TlPO4 in Cmcm by r2SCAN → electrons per atom (filled shells, Tl 6s) 0.7, band centre from the valence band top (filled shells, Tl 6s) -6.31 eV, electrons per atom (filled shells, Tl 6p) 0.7, band centre from the valence band top (filled shells, Tl 6p) -4.51 eV, electrons per atom (filled shells, P 3p) 1.1, band centre from the valence band top (filled shells, P 3p) -5.01 eV
Tl2SnCl6 in Fm-3m by r²SCAN+rVV10 → electrons per atom (filled shells, Cl 3p) 5.4, band centre from the valence band top (filled shells, Cl 3p) -1.38 eV
C19H10O3 in P-1 by r²SCAN+rVV10 → electrons per atom (filled shells, C 2p) 2.6, band centre from the valence band top (filled shells, C 2p) -5.35 eV, electrons per atom (filled shells, H 1s) 0.7, band centre from the valence band top (filled shells, H 1s) -6.43 eV, electrons per atom (filled shells, O 2p) 4.2, band centre from the valence band top (filled shells, O 2p) -5.01 eV
gamma-Li3PO4 by r2SCAN → electrons per atom (filled shells, P 3p) 1.1, band centre from the valence band top (filled shells, P 3p) -4.57 eV, electrons per atom (filled shells, O 2p) 5.2, band centre from the valence band top (filled shells, O 2p) -2.22 eV
Ce8C3O4N in R-3m by r2SCAN → electrons per atom (filled shells, O 2p) 4.7, band centre from the Fermi level (filled shells, O 2p) -4.96 eV, electrons per atom (filled shells, N 2p) 3.9, band centre from the Fermi level (filled shells, N 2p) -2.90 eV
La4CuNiO8 in C2/m by r²SCAN+U → electrons per atom (filled shells, Ni 3d) 8.2, band centre from the valence band top (filled shells, Ni 3d) -2.94 eV, electrons per atom (filled shells, O 2p) 4.9, band centre from the valence band top (filled shells, O 2p) -2.81 eV
CePd2Sn2 in P2_1/m by r2SCAN → electrons per atom (filled shells, Ce 5d) 2.0, band centre from the Fermi level (filled shells, Ce 5d) -2.20 eV, electrons per atom (filled shells, Ce 4f) 1.2, band centre from the Fermi level (filled shells, Ce 4f) -0.57 eV, electrons per atom (filled shells, Pd 4d) 9.3, band centre from the Fermi level (filled shells, Pd 4d) -3.43 eV
TaV2Sn in P4/mmm by r2SCAN → electrons per atom (filled shells, Ta 5d) 4.2, band centre from the Fermi level (filled shells, Ta 5d) -2.14 eV, electrons per atom (filled shells, V 3d) 4.0, band centre from the Fermi level (filled shells, V 3d) -1.75 eV, electrons per atom (filled shells, Sn 5s) 1.3, band centre from the Fermi level (filled shells, Sn 5s) -8.81 eV